Computed values

Crystal; Symmetry; System; Theory; Result; expt.
Ag7Cu8Al16S32Br; #35; -; r2SCAN; magnetic moment 0.00 μB per atom; -
zircon-type BiVO4; -; -; r2SCAN; magnetic moment 0.00 μB per atom; -
CsAgUTeS2; #63; -; r2SCAN; volume 32.6 Å³ per atom; -
Sr2Cu2ThS5; #12; (100) slab; r2SCAN; surface energy 0.51 J/m²; -
BeSb2; C2/c; -; r2SCAN+rVV10; magnetic moment 0.00 μB per atom; -
LiN3O4·2H2O; #15; -; r2SCAN+rVV10; magnetic moment 0.00 μB per atom; -
CdSiP2; #92; -; r2SCAN+rVV10; bulk modulus 75 GPa; CdSiP2 (chalcopyrite, I-42d): bulk modulus = 97 GPa
Ni4MnO6; #12; -; r2SCAN+U; magnetic moment 0.00 μB per atom; -